First-principles data

| Formula | Case | Functional | Remark | Core-level Ir 4f7/2 binding energy (from the Fermi level, calibrated to one measured line) [eV] | Core-level Ir 4f7/2 binding-energy shift (relative to the substrate's own line) [eV] |
|---|---|---|---|---|---|
| clean Ir(111) surface | surface Ir atom (bonded to 9 Ir, and to C of the adsorbate; 0.1 Å above the adsorbate-free surface's top heavy atom; one of 2 alike) beside intact adsorbed CF2, coverage 0.98 per nm² | PBEsol ΔSCF on r2SCAN+rVV10 geometries | its lab check passed, but had no case like this | 60.50 | -0.30 |